Calculated properties

compound	system	method	remark	result
low-cristobalite SiO$_2$(101) with 4.9 single silanol groups per square nanometre	reaction O-VOCl2* + H2O → O-VOCl(OH)* + HCl (co-reactant's ligand exchange; following O-H* + VOCl3 → O-VOCl2* + HCl; the grafted V is bonded to one O of the surface), 1.63 nm² cell	r2SCAN+rVV10	this method missed its lab check on barriers	barrier height referenced to the adsorbed state 0.68 eV; ΔE$_{TS}$ with reactants at infinite separation as reference -0.03 eV; ΔE‡_rev (adsorbed products) 0.27 eV; max(E$_j$ − E$_i$) over all states i and later states j of the reaction path, including the desorbed state 0.91 eV
amorphous TiO2 with 4.1 OH per nm², carrying the product of O-H* + Ru(tmm)(CO)3 → O-Ru(CO)3(tmm·H)*	reaction Ru(CO)3(tmm·H)* + H2 → RuH(CO)3(tmm·H)* + H* (with that H on an atom that held the fragment, and then RuC7H8O3 leaves to the gas), 1.46 nm² cell	r2SCAN+rVV10	not checked against measurements; a lower path may exist; one patch of a glass that a learned potential made	surface reaction barrier starting from the adsorbed state 1.21 eV; ΔE‡ relative to the separated reactants 1.11 eV
hydroxylated m-HfO$_2$($\bar{1}$11) (2.3 terminal OH nm⁻², 2.3 bridging OH nm⁻²)	reaction O-H* + Ta(NMe2)5 → O-Ta(NMe2)4* + HNMe2 (first ligand exchange), 1.31 nm² cell	r2SCAN+rVV10	this method missed its lab check on barriers; a barrierless path may exist	barrier height referenced to the adsorbed state 0.08 eV; ΔE$_{TS}$ with reactants at infinite separation as reference -1.47 eV; ΔE‡_rev (adsorbed products) 0.55 eV; max(E$_j$ − E$_i$) over all states i and later states j of the reaction path, including the desorbed state 0.88 eV
Cl-passivated Si(001)-(2×1) with one Ge atom immediately below the reaction site	reaction SiH4(g) + Cl* → H* + SiH3Cl(g) (exchange with a surface group; the two bonds swap partners) at a surface Si atom, 2.36 nm² cell	ωB97M-V//r2SCAN+rVV10 with a CCSD(T) cluster correction	not checked against measurements	barrier height referenced to the adsorbed state 1.74 eV; ΔE$_{TS}$ with reactants at infinite separation as reference 1.59 eV; ΔE‡_rev (adsorbed products) 1.66 eV
amorphous Si$_3$N$_4$ with NH$_2$ and NH surface densities of 4.3 and 4.3 nm⁻²	etch step (*N)3SiF + HF(g) → (*N)2SiF2 + *NH (HF breaking the Si-N back bond), at the Si that starts bonded to F at 1.61, N at 1.74, N at 1.74 and N at 1.75 Å, whose 1.75 Å bond breaks, 1.16 nm² cell	HSE06-D3(BJ)//r2SCAN+rVV10	r2SCAN+rVV10 missed its lab check on barriers; its edge-sharing tetrahedra may be unusually reactive; one patch of a glass that a learned potential made; one site of one small amorphous model; the surface is metastable, as it has a lower form	E$_{act}$ (adsorbed reactants → TS) 1.93 eV; saddle-point energy relative to the separated-reactant asymptote 1.32 eV; back-reaction barrier 0.72 eV
otherwise clean Si(001)-2×1	reaction B(C2H5)2* → BC2H5* + H* + C2H4(g) (β-hydride elimination; the group's β H atom goes to a surface Si atom that is two bonds from its site) at the two atoms of one dimer (Si-B(C2H5)2 and Si-H), 2.36 nm² cell	RPBE//r2SCAN+rVV10	not checked against measurements; the path was followed in a higher electronic state; the saddle covers only part of the step	activation barrier 1.70 eV; ΔE‡_rev (adsorbed products) 0.78 eV; max(E$_j$ − E$_i$) over all states i and later states j of the reaction path, including the desorbed state 1.99 eV
clean copper (111) surface	reaction C5H9O2* + H2 → tBuCOOH + H* at a full inhibitor layer of pivalic acid (bound by tBuCOOH → C5H9O2* + ½ H2; 3.4 per nm²), 1.48 nm² cell	r2SCAN+rVV10	this method missed its lab check on layers' densities and losses	surface reaction barrier starting from the adsorbed state 0.72 eV; ΔE‡ relative to the separated reactants 0.49 eV; reaction energy from the separated reactants to the adsorbed products -0.07 eV; overall energy change of reaction from isolated reactants to isolated products 0.62 eV; E$_{des}$ of the gaseous product 0.68 eV
amorphous InGaZnO4 with 6.9 OH per nm²	reaction BuSH → SBu* + H* (by S-H scission; BuSH = butanethiol), 1.16 nm² cell	optB88-vdW//r2SCAN+rVV10	r2SCAN+rVV10 missed its lab check on barriers; a lower path may exist; one patch of a glass that a learned potential made; the slab has a lower form	surface reaction barrier starting from the adsorbed state 0.44 eV; ΔE‡ relative to the separated reactants -0.59 eV